{"compound": "H/Si(110) surface, H-covered everywhere but the reaction site", "system": "reaction SiH3CH3(g) → SiH3* + CH3* (dissociative adsorption) at two top atoms that surface each other across a trough (bare Si and bare Si), 1.25 nm² cell", "method": "r²SCAN+rVV10", "zero-point correction to E_a from the adsorbed state [eV]": -0.01, "zero-point energy correction to the transition-state energy relative to the separated reactants [eV]": 0.00, "zero-point vibrational energy (ZPVE) correction to the adsorption energy of the reactant before it reacts [eV]": 0.01, "ZPE(product) − ZPE(separated reactants) [eV]": 0.05}
{"compound": "bare W(110)", "system": "reaction N2H4 → NH2* + NH2* (dissociative adsorption), 1.13 nm² cell", "method": "r²SCAN+rVV10", "zero-point correction to E_a from the adsorbed state [eV]": -0.11, "zero-point energy correction to the transition-state energy relative to the separated reactants [eV]": -0.03, "zero-point vibrational energy (ZPVE) correction to the adsorption energy of the reactant before it reacts [eV]": 0.09, "ZPE(product) − ZPE(separated reactants) [eV]": -0.04}
{"compound": "amorphous SiO2 with a surface OH concentration of 4.1 × 10¹⁴ cm⁻²", "system": "etch step (*O)3SiF + H2O(g) → (*O)2SiF(OH) + *OH (H2O breaking the Si-O back bond), at a site where one Si atom starts bonded to F at 1.59, O at 1.60, O at 1.63, O at 1.63 Å, 1.45 nm² cell", "method": "r²SCAN+rVV10", "remark": "one patch of a glass that a learned potential made; one site of one small amorphous model; the reference surface relaxed to a lower form; the surface is metastable, as it has a lower form", "zero-point vibrational energy correction to the barrier from the adsorbed state [eV]": -0.04, "zero-point energy correction to the transition-state energy, relative to the separated reactants [eV]": 0.06, "ΔZPE_ads (before reaction) [eV]": 0.1, "ZPVE correction to ΔE_rxn (product relative to separated reactants) [eV]": 0.08}
{"compound": "AlN(0001):H", "system": "reaction Al(CH3)3(g) + H* → Al(CH3)2* + CH4(g) (exchange with a surface group; the molecule's C atom bonds to the surface group's H atom, and the rest of the molecule stays on the surface) at a surface Al atom, H on three top atoms in four, 1.00 nm² cell", "method": "r²SCAN+rVV10", "remark": "other bonds change too", "ΔZPE‡ from the initial state of the path [eV]": -0.04, "zero-point energy correction to the transition-state energy relative to the separated reactants [eV]": 0.06, "ZPE correction to the reaction energy, separated reactants → separated products [eV]": 0.13}
{"compound": "fluorinated anatase TiO2(101), with 10.3 F per nm²", "system": "ligand transfer F* + SiCl4 → Cl* + SiFCl3, which hands Cl to a top Ti atom (originally bonded to 4 O and 2 F), 1.16 nm² cell", "method": "r²SCAN+rVV10", "zero-point vibrational energy correction to the barrier from the adsorbed state [eV]": 0.00, "zero-point energy correction to the transition-state energy, relative to the separated reactants [eV]": 0.01, "ΔZPE_ads (before reaction) [eV]": 0.01, "ZPE correction to the reaction energy (separated reactants → separated products) [eV]": 0.01}
{"compound": "clean Ge(001)-(2×1) surface", "system": "reaction P (adatom) + Ge (top layer) → P (top layer) + Ge (adatom) (an adatom's exchange into the top layer), 2.56 nm² cell", "method": "r²SCAN+rVV10", "zero-point vibrational energy correction to the barrier height [eV]": -0.01, "ΔE_ZPE of the reaction [eV]": 0.00}
{"compound": "otherwise unpassivated Si(001)-(2×1)", "system": "reaction H* + H* → H2(g) (recombinative desorption) at the two atoms of one dimer (Si-H and Ge-H), 2.36 nm² cell", "method": "r²SCAN+rVV10", "remark": "other bonds change too; the surface rearranged as it relaxed", "zero-point vibrational energy correction to the barrier height [eV]": -0.10, "ZPE contribution to the reaction energy, taken to the separated products [eV]": -0.16}
{"compound": "bare Rh(111)", "system": "reaction NMe2* → MeN=CH2* + H* (ligand's decomposition on a metal; following HNMe2 → NMe2* + H), 0.99 nm² cell", "method": "r²SCAN+rVV10", "remark": "r2SCAN+rVV10's magnetism here may be an artefact", "zero-point vibrational energy correction to the barrier height [eV]": -0.12, "ΔE_ZPE of the reaction [eV]": -0.12}
{"compound": "H-terminated Si0.75Ge0.25(001)-(2×1) apart from the reaction site", "system": "reaction SiH2Cl2(g) → SiH2Cl* + Cl* (dissociative adsorption) at the two atoms of one dimer (bare Si and bare Si), 2.41 nm² cell", "method": "r²SCAN+rVV10", "remark": "one random arrangement of the alloy", "zero-point correction to E_a from the adsorbed state [eV]": -0.01, "zero-point energy correction to the transition-state energy relative to the separated reactants [eV]": 0.00, "zero-point vibrational energy (ZPVE) correction to the adsorption energy of the reactant before it reacts [eV]": 0.01, "ZPE(product) − ZPE(separated reactants) [eV]": 0.02}
{"compound": "clean (111)-oriented CoSi2 surface terminating in a silicon–cobalt–silicon triple layer", "system": "etch step CH3Cl(g) → CH3 (on 1 Si) + Cl (on 1 Si) (CH3Cl breaking its C-Cl bond), 1.10 nm² cell", "method": "r²SCAN+rVV10", "remark": "a structure isn't fully relaxed; its electronic state is in doubt", "zero-point vibrational energy correction to the barrier from the adsorbed state [eV]": -0.06, "zero-point energy correction to the transition-state energy, relative to the separated reactants [eV]": -0.03}
{"compound": "clean MgO(100)", "system": "ligand transfer O* + CCl4 → O-CCl3* + Cl*, which hands Cl to a top Mg atom (originally bonded to 5 O), 1.41 nm² cell", "method": "r²SCAN+rVV10", "remark": "a structure isn't fully relaxed; its electronic state is in doubt; the saddle may be that of another motion", "zero-point vibrational energy correction to the barrier from the adsorbed state [eV]": -0.02, "zero-point energy correction to the transition-state energy, relative to the separated reactants [eV]": 0.00}
{"compound": "hydroxylated α-Al2O3 substrate, (0001) face, bridging OH site density 15.3 nm⁻²", "system": "reaction O-SiMe3* + H2O → O-H* + SiMe3(OH) (inhibitor's displacement; following O-H* + SiMe3(NMe2) → O-SiMe3* + HNMe2; the grafted Si is bonded to one O of the surface), 1.37 nm² cell", "method": "r²SCAN+rVV10", "remark": "other bonds change too; the saddle covers only part of the step", "zero-point correction to E_a from the adsorbed state [eV]": -0.06, "zero-point energy correction to the transition-state energy relative to the separated reactants [eV]": 0.04}